Computed values

Task: estimate the HSE06 result for the Sc_Si-O_i associate in 4H-carborundum (P63mc, no. 186) (4H polytype, charge +1, spin 1, on the quasi-cubic site of Si, about C1 symmetry, nucleus: Sc with 1 O at 2.03 Å and 5 C at 2.08 to 2.63 Å, part of the defect, 2.48 Å from the atom with the most spin) (remark: not checked against measurements; the ground state is unsure).
Answer: nuclear quadrupole coupling constant of ⁴⁵Sc 31.3 MHz and η_EFG 0.61

Task: estimate the DD-PBE0 on HSE06 geometries result for the Sc_Zr-Ta_Zr associate in monoclinic zirconium oxide (charge -1, spin 1/2, about C1 symmetry, nucleus: Sc with 7 O at 2.07 to 2.36 Å, part of the defect, 3.27 Å from the atom with the most spin) (remark: not checked against measurements).
Answer: nuclear quadrupole coupling constant of ⁴⁵Sc -9.69 MHz

Q: What does r²SCAN on HSE06 geometries give for the Sc_Hf-H_i associate in hafnium zirconate (Pc, no. 7) (polar orthorhombic phase, Hf and Zr in alternate (001) planes, charge -1, spin 1/2, about C1 symmetry, nucleus: Sc with 7 O at 2.10 to 2.32 Å and 1 H at 2.36 Å, part of the defect, 3.77 Å from the atom with the most spin) (remark: not checked against measurements; this charge is never the stable one)?
A: The nuclear quadrupole coupling constant of ⁴⁵Sc is -8.42 MHz.

Task: estimate the r²SCAN on HSE06 geometries result for the Sc_Ga-Zn_Ga associate in hexagonal gallium mononitride (charge 0, spin 1/2, about Cs symmetry, nucleus: Sc with 4 N at 2.06 Å, part of the defect, 5.05 Å from the atom with the most spin) (remark: not checked against measurements).
Answer: nuclear quadrupole coupling constant of ⁴⁵Sc -5.06 MHz

Task: estimate the r²SCAN on HSE06 geometries result for the Mg_Hf-Sc_Hf associate in monoclinic hafnium dioxide (charge 0, spin 1/2, about C1 symmetry, nucleus: Sc with 7 O at 2.10 to 2.28 Å, part of the defect, 2.28 Å from the atom with the most spin) (remark: not checked against measurements).
Answer: nuclear quadrupole coupling constant of ⁴⁵Sc -17.1 MHz

Q: What does r²SCAN on HSE06 geometries give for B on Mg's site next to Sc on Mg's site in MgO (Fm-3m) (charge +1, spin 1/2, about Cs symmetry, nucleus: Sc with 6 O at 2.04 to 2.19 Å, part of the defect, 3.45 Å from the atom with the most spin) (remark: not checked against measurements; the sign means little, as η is near 1)?
A: The nuclear quadrupole coupling constant of ⁴⁵Sc is 11.2 MHz.

Q: What does DD-PBE0 on HSE06 geometries give for the Sc_Al-Va_Al associate in wurtzite aluminium nitride (charge -1, spin 1, about Cs symmetry, nucleus: Sc with 5 N at 1.96 to 2.73 Å, part of the defect, 4.32 Å from the atom with the most spin) (remark: not checked against measurements)?
A: The nuclear quadrupole coupling constant of ⁴⁵Sc is -29.0 MHz.